Compound	System	Theory	Remark	Result
biaxially strained (−1.5%) clean Si(001)-(2×1)	reaction GeH4(g) → GeH3* + H* (dissociative adsorption) at the two atoms of one dimer (bare Si and bare Si), 2.29 nm² cell	RPBE//r2SCAN+rVV10	r2SCAN+rVV10 missed its lab check on barriers	activation barrier relative to the adsorbed state 0.38 eV; apparent activation energy (TS relative to the separated reactants) 0.35 eV; reverse barrier 2.10 eV
hydroxyl-terminated α-Al$_2$O$_3$(0001), 15.3 bridging OH per nm²	reaction O-H* + O-SiH2(NHtBu)* → (O)2SiH2* + tBuNH2 (later ligand exchange; following O-H* + SiH2(NHtBu)2 → O-SiH2(NHtBu)* + tBuNH2; the grafted Si is bonded to one O of the surface), 1.37 nm² cell	ωB97M-V//r2SCAN+rVV10	r2SCAN+rVV10 missed its lab check on barriers; a higher saddle may lie on the way	reaction barrier 0.99 eV
chlorinated monoclinic HfO2(-111), with 2.3 terminal Cl and 6.9 bridging Cl per nm²	etch step *HfCl2 + *O + HF(g) + HF(g) → *HfCl2-F + *O-H + HF(g) (HF splitting its H-F bond over HfCl2 and O, with a second HF as the proton's relay), at a site where one Hf atom starts bonded to O at 1.98, O at 2.03, O at 2.06, O at 2.17, O at 2.31, Cl at 2.42, Cl at 2.73 Å, 1.31 nm² cell	r2SCAN+rVV10	not checked against measurements; a higher saddle may lie on the way; includes the strain of a crowded layer	activation barrier relative to the adsorbed state 1.27 eV; energy of the transition state relative to the isolated reactants 0.49 eV; barrier for the reverse step, starting from the adsorbed products 0.61 eV
otherwise hydrogen-terminated Ge(001) 2x1 surface	reaction SiH4(g) → SiH3* + H* (dissociative adsorption) at the two atoms of one dimer (bare Ge and bare Ge), 2.56 nm² cell	HSE06-D3(BJ)//r2SCAN+rVV10 with a ωB97M-V cluster correction	r2SCAN+rVV10 missed its lab check on barriers	activation barrier relative to the adsorbed state 0.80 eV; apparent activation energy (TS relative to the separated reactants) 0.37 eV; reverse barrier 2.14 eV; overall energy barrier (largest rise from any state to a later one) 0.80 eV
pristine Rh(111) surface	reaction F* + BF2* → BF3 (ligand's removal by a reducing agent's fragment; following BF3 → BF2* + F*; the grafted B is bonded to two Rh of the surface), 0.99 nm² cell	RPBE//r2SCAN+rVV10	not checked against measurements; its electronic state is in doubt; r2SCAN+rVV10's magnetism here may be an artefact	reaction barrier 0.01 eV; ΔE‡_rev (adsorbed products) 1.31 eV; energetic span δE, max(E$_j$ − E$_i$) with state j after state i, desorption included 0.01 eV
4H-SiC(000-1) with bilayer-height steps and H termination away from the reaction site	reaction SiCl2(g) → SiCl2* (addition to dangling bonds; the Si atom bridges the two sites) at an atom of a step's edge and the lower terrace's nearest (bare Si and bare C), 2.62 nm² cell	HSE06-D3(BJ)//r2SCAN+rVV10	r2SCAN+rVV10 missed its lab check on barriers; a barrierless path may exist	activation barrier relative to the adsorbed state 0.09 eV; apparent activation energy (TS relative to the separated reactants) -1.99 eV; reverse barrier 2.59 eV
Si0.5Ge0.5(100)-(2×1), with one H on each dimer atom	etch step (*Ge)(*GeH)(*Si)Si(OH) + H2O(g) + H2O(g) → (*GeH)(*Si)Si(OH)2 + *GeH + H2O(g) (H2O breaking the Si-Ge back bond, with a second H2O as the proton's relay), at the Si that starts bonded to O at 1.66, Si at 2.36, Ge at 2.40 and Ge at 2.47 Å, whose 2.40 Å bond breaks, 1.22 nm² cell	HSE06-D3(BJ)//r2SCAN+rVV10 with a ωB97M-V cluster correction	r2SCAN+rVV10 missed its lab check on barriers; one random arrangement of the alloy	activation barrier relative to the adsorbed reactants 1.70 eV; E(TS) − E(separated reactants) 0.83 eV; ΔE‡_rev (adsorbed products → TS) 1.43 eV
amorphous SiO$_2$ with 4.1 OH/nm²	reaction O-H* + Ru(PhEt)(Et-chd) → O-Ru(Et-chd)(PhEt·H)* (Ru(PhEt)(Et-chd) = (1-ethyl-1,4-cyclohexadiene)(ethylbenzene)ruthenium), 1.45 nm² cell	ωB97M-V//r2SCAN+rVV10	r2SCAN+rVV10 missed its lab check on barriers; a lower path may exist; an approximate top, which may be no true saddle; one patch of a glass that a learned potential made; the adsorbed and transition states count from slightly different forms of the surface; the slab has a lower form	activation energy from the adsorbed state 1.42 eV
amorphous Ta$_2$O$_5$ with 4.7 OH/nm²	reaction O-HfCl3* + H2O → O-HfCl2(OH)* + HCl (co-reactant's ligand exchange; following O-H* + HfCl4 → O-HfCl3* + HCl; the grafted Hf is bonded to two O and one OH of the surface), 1.27 nm² cell	HSE06-D3(BJ)//r2SCAN+rVV10	r2SCAN+rVV10 missed its lab check on barriers; a lower path may exist; one patch of a glass that a learned potential made; other bonds change too; the barrier may be largely the molecule's release from another site	activation barrier relative to the adsorbed state 0.81 eV; apparent activation energy (TS relative to the separated reactants) -0.07 eV; reverse barrier height with respect to an intermediate 0.65 eV; energetic span δE, max(E$_j$ − E$_i$) with state j after state i, desorption included 1.31 eV
hydrogenated amorphous silicon nitride (SiN:H) with 20% H (modelled as Si44N62H26)	reaction Si-N + CH3OH → Si-OCH3 + H-N of one molecule with one Si-N bond, at one 1.76 Å bond picked as typical, with the attacked Si bonded to 4 N, and the leaving N to 1 H and 2 Si at angles of 103° and 121° to the bond	r2SCAN on r2SCAN+rVV10 geometries	barely checked against measurements; the glass is a bond-switching model; other bonds change too; probably about 0.2 eV too low, to judge by coupled cluster on molecules; includes the molecule's move from another atom, where it may react more easily; the attacked bond doesn't fully break	reaction barrier measured from the molecule's most stable state beside the bond 1.77 eV
H-passivated Ge(001) (2×1) in which the first atom's dimer partner is one B atom	reaction H* + H* → H2(g) (recombinative desorption) at neighbouring atoms of two dimers in one row (Ge-H and Ge-H), no H on B, 2.56 nm² cell	HSE06-D3(BJ)//r2SCAN+rVV10	r2SCAN+rVV10 missed its lab check on barriers	reaction barrier 1.71 eV; ΔE‡_rev (adsorbed products) 0.22 eV
Si$_3$N$_4$ (amorphous, surface F: 4.3 nm⁻², surface NH: 4.3 nm⁻²)	etch step (*N)SiF3 + COF2(g) → *N(COF) + SiF4(g) (COF2 breaking the last Si-N back bond; once the site has reacted with 2 HF), at the Si that starts bonded to F at 1.57, F at 1.58, F at 1.58 and N at 1.67 Å, whose 1.67 Å bond breaks, 1.16 nm² cell	HSE06-D3(BJ)//r2SCAN+rVV10	r2SCAN+rVV10 missed its lab check on barriers; its edge-sharing tetrahedra may be unusually reactive; one patch of a glass that a learned potential made; one site of one small amorphous model; the surface is metastable, as it has a lower form	activation barrier relative to the adsorbed reactants 2.32 eV; E(TS) − E(separated reactants) 1.91 eV; ΔE‡_rev (adsorbed products → TS) 3.10 eV